DFT results

crystal & system & method & remark & result \\
\hline
the reaction Mo(CO)5* → Mo(CO)4* + CO* on Mo/Si-terminated tetragonal MoSi2(110) & - & harmonic transition-state theory on rev-vdW-DF2 & this method missed its lab check on barriers; a ligand is bound by another atom than usual; the barrier may be far too high, as the path may not begin at the reactant's lowest pose; no saddle, as the path falls straight to the products & log₁₀(k_−1/s⁻¹), reverse step, per site with θ = 1 for each reacting adsorbate, T = 300 °C 0.5 \\
amorphous In-Zn oxide (In:Zn = 2:1) & In atom (bonded to 6 O; 3.07 Å from the defect) at an O vacancy with one H 4.4 Å away (charge -1; as H on metal; the missing O was bonded to 2 In and 2 Zn; the metals nearest to the vacant site are In at 1.8 Å, In at 2.0 Å, Zn at 2.2 Å, Zn at 3.2 Å and In at 3.5 Å) & HSE06 on r²SCAN geometries & such values missed their lab check, which had only other elements; a learned potential made the glass; the structure isn't a minimum in HSE06; it may ionize in a larger cell; metals trap two of the electrons, and in HSE06 such forms are almost never as stable as charge +1 & ¹¹⁵In NMR quadrupolar coupling parameter C_Q 118 MHz \\